Calculated properties

At the LAK on r2SCAN geometries level, an O atom (bonded to 1 In and 2 Ga; 3.28 Å from the defect) at interstitial H (charge -1; as a hydroxyl; nearest metals Ga at 2.5 Å, In at 2.6 Å, In at 2.9 Å, Ga at 2.9 Å and In at 3.0 Å) in amorphous InGaZnO4 of low density (5.24 g/cm³) (remark: such values missed their lab check; a learned potential made the glass; metals trap two of the electrons, and in HSE06 such forms are almost never as stable as charge +1; includes a lasting rearrangement of the glass) shows a quadrupole coupling C_Q of ¹⁷O of 4.62 MHz.
At the LAK on r2SCAN geometries level, an O atom (bonded to 3 In and 1 Ga; 3.10 Å from the defect) at an O vacancy holding two H (charge 0; as two H on metals; the missing O was bonded to 2 In, 1 Ga and 1 Zn; nearest metals Ga at 2.0 Å, In at 2.4 Å, Zn at 2.4 Å, In at 2.5 Å and In at 3.2 Å) in amorphous multicomponent oxide with In, Ga and Zn cations in a mole ratio of 4:1:1 (remark: such values missed their lab check; a learned potential made the glass) shows a quadrupole coupling C_Q of ¹⁷O of 3.19 MHz.
According to HSE06 on r2SCAN geometries, an O atom (bonded to 4 In at 2.10 to 2.19 Å) in amorphous multicomponent oxide with In, Ga and Zn cations in a mole ratio of 10:1:1 (no defects, quench #3) (remark: such values missed their lab check; a learned potential made the glass) has a quadrupole coupling C_Q of ¹⁷O of -2.03 MHz.
According to r²SCAN, an O atom (bonded to 5 Zn; to 4 Zn without the defect; 3.82 Å from the defect) at an O vacancy (charge +2; the missing O was bonded to 4 Zn; nearest metals Zn at 2.4 Å, Zn at 2.5 Å, Zn at 2.5 Å, Zn at 2.6 Å and Zn at 2.8 Å) in amorphous indium-zinc oxide (1:3 In:Zn) (remark: such values missed their lab check; a learned potential made the glass) has a quadrupole coupling C_Q of ¹⁷O of 2.14 MHz and a field-gradient asymmetry η of 0.23.
According to HSE06 on r2SCAN geometries, an O atom (bonded to 2 In and 1 Ga; to 3 In and 1 Ga without the defect; 2.82 Å from the defect) at an O vacancy (charge +2; the missing O was bonded to 2 In and 2 Ga; nearest metals In at 2.2 Å, Ga at 2.4 Å, In at 2.5 Å, Ga at 2.6 Å and Ga at 3.4 Å) in amorphous indium-gallium oxide (3:1 In:Ga) (remark: such values missed their lab check; a learned potential made the glass; includes a lasting rearrangement of the glass) has a quadrupole coupling C_Q of ¹⁷O of -5.38 MHz.
According to HSE06 on r2SCAN geometries, an O atom (bonded to 1 In and 3 Zn; 2.93 Å from the defect) at an O vacancy holding one H (charge +1; as H on metal; the missing O was bonded to 1 In and 3 Zn; nearest metals Zn at 1.9 Å, In at 1.9 Å, Zn at 2.1 Å, Zn at 2.6 Å and Zn at 3.3 Å) in amorphous indium-zinc oxide (1:1 In:Zn) (remark: such values missed their lab check; a learned potential made the glass) has a quadrupole coupling C_Q of ¹⁷O of 1.52 MHz.
According to LAK on r2SCAN geometries, an O atom (bonded to 1 In and 2 Ga; 3.77 Å from the defect) at interstitial H (charge -1; as H on metal; nearest metals Zn at 1.7 Å, Zn at 1.7 Å, In at 2.7 Å, In at 3.2 Å and Zn at 3.4 Å) in amorphous In-Ga-Zn oxide (In:Ga:Zn = 2:1:2) (remark: such values missed their lab check; a learned potential made the glass; usually not the lowest form at this charge) has a quadrupole coupling C_Q of ¹⁷O of 3.44 MHz.
At the LAK on r2SCAN geometries level, an O atom (bonded to 2 In, 1 Ga and 1 Zn at 1.94 to 2.24 Å) (the 3rd highest in coupling of 3 such) in amorphous multicomponent oxide with In, Ga and Zn cations in a mole ratio of 2:2:1 (no defects, quench #1) (remark: such values missed their lab check; a learned potential made the glass) shows a quadrupole coupling C_Q of ¹⁷O of -1.04 MHz.
At the LAK on r2SCAN geometries level, an O atom (bonded to 4 In at 2.06 to 2.40 Å) in glassy In2O3 (no defects, quench #2) (remark: such values missed their lab check; a learned potential made the glass) shows a quadrupole coupling C_Q of ¹⁷O of -2.05 MHz.
According to LAK on r2SCAN geometries, an O atom (bonded to 1 In and 3 Zn at 1.88 to 2.09 Å) in amorphous indium-zinc oxide (1:2 In:Zn) (no defects, quench #2) (remark: such values missed their lab check; a learned potential made the glass) has a quadrupole coupling C_Q of ¹⁷O of 2.30 MHz.
At the r²SCAN level, an O atom (bonded to 2 In, 1 Ga and 1 Zn at 2.00 to 2.12 Å) in amorphous In-Ga-Zn oxide (In:Ga:Zn = 1:2:1) (defect-free, quenched sample 2) (remark: such values missed their lab check; a learned potential made the glass) shows a quadrupole coupling C_Q of ¹⁷O of -2.65 MHz and a field-gradient asymmetry η of 0.73.
At the r²SCAN level, an O atom (bonded to 1 In, 1 Ga and 2 Zn; 3.51 Å from the defect) at interstitial H (charge -1; as a hydroxyl; nearest metals Zn at 2.4 Å, Zn at 2.5 Å, Zn at 2.6 Å, In at 2.8 Å and Zn at 3.1 Å) in amorphous multicomponent oxide with In, Ga and Zn cations in a mole ratio of 1:1:2 (remark: such values missed their lab check; a learned potential made the glass; it may ionize in a larger cell; metals trap two of the electrons, and in HSE06 such forms are almost never as stable as charge +1) shows a quadrupole coupling C_Q of ¹⁷O of 2.71 MHz and a field-gradient asymmetry η of 0.47.